Calculated properties

compound, symmetry, system, theory, remark, result
amorphous In-Ga-Zn oxide (In:Ga:Zn = 2:1:3), -, "In atom (bonded to 6 O; 3.31 Å from the defect) at interstitial H (charge -1; as H on metal; nearest metals Zn at 1.6 Å, In at 1.9 Å, In at 3.1 Å, In at 3.3 Å and Zn at 3.5 Å)", LAK on r2SCAN geometries, "such values missed their lab check, which had only other elements; a learned potential made the glass; usually not the lowest form at this charge", ¹¹⁵In C_Q 221 MHz
Ge (germanium), -, "substitutional W, at the measured lattice, charge -1, spin 1/2, about D2d symmetry, nucleus: Ge with 4 Ge at 2.44 to 2.46 Å, 4.01 Å from the atom with the most spin, mean of 8 alike", r2SCAN on HSE06 geometries, the isotropic part lacks core polarization, a_iso(⁷³Ge) -0.29 MHz; ⁷³Ge axial hyperfine parameter b (defined by A∥ = a + 2b) -0.28 MHz
F interstitial in amorphous In-Ga-O (In:Ga = 2:1), -, mean over 4 sites with 3 In around the defect's anion, DFT-HSE06, a learned potential made the glass; not checked against measurements; a lower hop is often missed; one hop doesn't show how mobile it is, "minimum single-hop activation energy for F migration, q = -1 0.98 eV"
P dopant at the coincidence-site-lattice interface between Ru(0001) and two stacked graphene sheets, -, "one solute in every 0.82 nm², 13:16 surface cells coincident, 13.9° twist, graphene lattice strained by -1% and -1%", r2SCAN+rVV10, "not checked against measurements; an idealized interface, with no sites tried inside the graphene", free-surface segregation energy from a substitutional site in bulk Ru (negative if bound) (solute on the graphene fracture surface) 3.04 eV
OH⁻ attack on a Ge(SiH3)(OH)2-SiH3 cluster representing SiGe with Ge–Si bond rupture in aqueous medium, -, "etchant at 1 mol/L, no additional explicit waters, associative path", DLPNO-CCSD(T)/CBS//B3LYP-D4 plus ωB97M-V/SMD solvation, this method missed its lab check; with so few waters the barrier may be far off; ωB97M-V's barriers for Ge and SiGe are far above those from measured etch rates, Δ‡G at 25 °C (greatest increase from the reactants or any preceding local minimum) 61.2 kJ/mol; log10 of the Eyring rate constant per bond (s⁻¹) at 25 °C and 1 M etchant 2.1
O vacancy near the HfO2/In-terminated InP(001) interface, -, "3.3 Å into the amorphous HfO2 from interface 1, the upper cation-terminated (001) face of InP against HfO2, at a site bonded to 4 Hf", DFT-HSE06, one site in one model; one charge is only metastable; not converged with the cell's size; a lower structure may be missing; this method missed its lab check, thermodynamic transition level ε(+2/0) relative to the valence band maximum of amorphous HfO2 5.02 eV; depth of the (+2/0) defect level below the conduction band edge of amorphous HfO2 0.54 eV
amorphous In2O3, -, "reaction In-O + H2 → In-H + H-O of one molecule with one In-O bond, at one 2.13 Å bond picked for a low transition state, with the attacked In bonded to 5 O, and the leaving O to 4 In at angles of 102°, 112° and 141° to the bond", r2SCAN+rVV10, this method missed its lab check on reaction energies; a learned potential made the glass; other bonds change too; the search is unsure in glasses with a metal; reducing the cations instead may be far more favourable; includes a lasting rearrangement of the glass, E(product) − E(empty glass) − E(free molecule) 0.39 eV
ZrSiO4 (zirconium orthosilicate), "I4_1/amd, #141", "H-La pair (H_i–La_Zr), charge state +2, total spin 1, approximate point group C1", PBEsol on HSE06 geometries, the defect's images may have set the spin's place, summed spin population Σρ(H) 0.00 electrons; summed spin population Σρ(La) 0.02 electrons; summed spin population Σρ(O) 2.03 electrons; summed spin population Σρ(Si) -0.01 electrons; summed spin population Σρ(Zr) -0.03 electrons
α-cristobalite SiO2(101) with 4.9 single silanols per nm², -, "band of the torsion of OH bonded to Si (mixed with the rock of CH3 bonded to N; the higher in wavenumber of 2 such; one mode per cell) at the reacting site after the step Al-O-H* + Hf(NMe2)4 → Al-O-Hf(NMe2)3* + HNMe2 (earlier: AlMe3 monomer binds at O-H and loses Me as CH4, then H2O replaces the grafted group's Me with OH, releasing CH4 (twice)), 1.6 nm² cell", r2SCAN+rVV10, the product may have lower forms, proportion of the band due to the named motion 45 %
SiO2/Si(110) interface, -, "Si dangling bond (backed by three Si, a centre of the Pb family) with added OH near the interface, distance from interface 2 into the Si: 0.8 Å", DFT-r2SCAN, one site in one model; shallow levels aren't counted; a lower structure may be missing, stable charge state throughout the Si band gap 0.00 e
adsorbate-free Ru(0001), -, "C atom (bonded to 2 H, C and P) of intact adsorbed BuPO3H2, θ = 0.63 nm⁻²", r2SCAN ΔSCF on r2SCAN+rVV10 geometries, "its lab check passed, but had no case like this", "C 1s BE (vs. EF, one-point calibration to experiment) 285.02 eV"
centrosymmetric orthorhombic (Pbcn) HfO2 with Ce dopants on 12.5% of the metal sites, -, "εxx = εyy = -2% referred to the polar phase's (001) plane, this phase's own lowest-energy orientation, one SQS realization, Hf28Ce4O64", r2SCAN+rVV10, -, ECN(Ce) 6.1; average length of bonds to Ce 2.255 Å; ECN(Hf) 5.8; average length of bonds to Hf 2.080 Å; ECN(O) 2.9; average length of bonds to O 2.094 Å
"amorphous mixed oxide of indium, gallium and zinc in the atomic proportions 3:2:1", -, "O atom (bonded to 2 In and 1 Ga; 2.89 Å from the defect) at an O vacancy holding one H (charge -1; as H on metal; the missing O was bonded to 2 In and 2 Ga; nearest metals Ga at 1.6 Å, In at 2.1 Å, Ga at 2.2 Å, In at 2.8 Å and Zn at 3.4 Å)", DFT-r2SCAN, "not checked against measurements; a learned potential made the glass; it may ionize in a larger cell; metals trap two of the electrons, and in HSE06 such forms are almost never as stable as charge +1; without the cell's charged background, about 0.2 eV higher per unit of positive charge; with the core hole its sign may differ", "ΔEB(O 1s, initial state) with respect to the pristine-film O average -0.35 eV; ΔEB(O 1s, initial state) with respect to the same site in the defect-free cell 0.03 eV"
decomposition of CH3CH2I* into CH2CH2I* and H* over Rh(111) with MeCp preadsorbed at 1.9 × 10¹⁴ cm⁻², -, slab cell with a surface area of 1.57 nm², harmonic transition-state theory on RPBE//rev-vdW-DF2, "only an estimate, as no saddle converged; may be too fast, as any rise to the separated fragments isn't counted; a reactant or product has no intact minimum; further bonds break past the saddle; the reactant is unbound in this method, so this means little", log10 of the forward rate constant in s⁻¹ at 200 °C 0.0; log10 of the forward rate constant in s⁻¹ at 300 °C 2.2; log10 of the forward rate constant in s⁻¹ at 400 °C 3.7
gaseous Ni(SiHCl2)Cl, -, -, ωB97M-V//ωB97X-D3(BJ), -, singlet–triplet splitting E(T) − E(S) 25.3 kJ/mol
Ir_i in amorphous CaMgSi2O6, -, "for q = +1, averaged over cells with only the lowest-energy site of each counted", DFT-r2SCAN, a learned potential made the glass, electrons lost by Ir according to Bader charge analysis 0.40 e; total spin moment M_tot 0.0 μ_B
amorphous As2Se3, -, "reaction As-As + HF → As-F + H-As of one molecule with one As-As bond, at one 2.57 Å bond picked for a low transition state, with the attacked As bonded to 2 Se and 1 As, and the leaving As to 2 Se and 1 As at angles of 93° and 104° to the bond", rev-vdW-DF2 on r2SCAN+rVV10 geometries, "barely checked against measurements; a learned potential made the glass; other bonds change too; probably about 0.2 eV too low, to judge by coupled cluster on molecules; the highest of 2 saddles", TS energy (relative to the isolated molecule and bare glass) 0.64 eV; energy barrier relative to the most stable pre-reaction complex at the bond 0.95 eV
rutile GeO2, P42/mnm, "Hg on Ge's site, net spin 1 μB at charge -1 and 0 μB at charge -2", r2SCAN + one-dimensional multiphonon theory with HSE06 coupling, "from an extrapolated curve; other routes probably dominate; such values missed their lab check badly, and real capture can be far faster", "direct multiphonon hole capture cross-section at room temperature, charge state -2 2.8e-23 cm²"
AlN (P63mc) with Te on 6.25% of the N sites (3.0×10²¹ cm⁻³), -, "periodic array of neutral dopants, at the undoped r2SCAN lattice, no spin-orbit coupling", DFT-r2SCAN, not checked against measurements; the structure may be peculiar to so small a cell, "VBM energy of the doped crystal relative to the pristine VBM, after alignment at the host cores 0.456 eV; unfolded weight at the valence band edge Ev 58 %; Te-projected weight of the valence-band edge 30 %; minority-minus-majority spin splitting of the valence band maximum (VBM) 0.019 eV"
"hydroxylated α-Al2O3 substrate, (0001) face, bridging OH site density 15.3 nm⁻²", -, "reaction O-H* + (O)2MoCl3* → (O)3MoCl2* + HCl (later ligand exchange; following O-H* + MoCl5 → O-MoCl4* + HCl and then O-H* + O-MoCl4* → (O)2MoCl3* + HCl; the grafted Mo is bonded to two O and one OH of the surface), in-plane supercell area 1.37 nm²", r2SCAN+rVV10, this method missed its lab check on barriers; a higher saddle may lie on the way, activation energy Ea 0.64 eV; backward barrier from the adsorbed products 0.07 eV; effective energy barrier including the desorption step (largest climb from any state to any later state) 1.11 eV
cubic SrTiO3 (Pm-3m) with Ge on 3.7% of the Ti sites (6.2×10²⁰ cm⁻³), -, "periodic array of neutral dopants, at the undoped r2SCAN lattice, no spin-orbit coupling", LAK on r2SCAN geometries, not checked against measurements, conduction band edge shift ΔEc on doping (lowest split level) 0.023 eV; spectral weight of the lowest level of the split conduction band edge 88 %; doping-induced shift of the second-lowest level of the split conduction band edge 0.223 eV; spectral weight of the second-lowest level of the split conduction band edge 9 %
Ga_As near the interface of pseudomorphic In0.5Ga0.5As on InP(001), -, "d_int = 1.0 Å in In0.5Ga0.5As (interface #1), 1NN shell: 1 Ga, 3 In", DFT-HSE06, one site in one model; one charge is only metastable; not converged with the cell's size; this method missed its lab check, "E(+2/+1) − EV, with EV of In0.5Ga0.5As -0.30 eV; energy from the +2/+1 defect transition level up to the In0.5Ga0.5As CBM 0.82 eV; E(+2/+1) − EV, with EV of InP 0.16 eV; energy from the +2/+1 defect transition level up to the InP CBM 1.16 eV; E(+1/0) − EV, with EV of In0.5Ga0.5As -0.09 eV; energy from the +1/0 defect transition level up to the In0.5Ga0.5As CBM 0.61 eV"
gas-phase silylation reaction MoI4 + SiHCl3 → Mo(SiCl3)I3 + HI, -, -, ωB97M-V//ωB97X-D3(BJ) (ωB97X-V for some structures), not checked against measurements, "TS enthalpy relative to isolated reactants (triplet surface, T = 298 K) 132.2 kJ/mol"
aqueous Ge–Si oxidation reaction between Br2 and the GeH2(SiH3)–SiH3 molecular cluster model of SiGe, -, "3 additional explicit water molecules, 1 M etchant, single-step oxidation", r2SCAN-D4/SMD//B3LYP-D4, this method missed its lab check; the change with temperature is unreliable; ωB97M-V's barriers for Ge and SiGe are far above those from measured etch rates, log10 of the Eyring rate constant per bond (s⁻¹) at 80 °C and 1 M etchant 1.2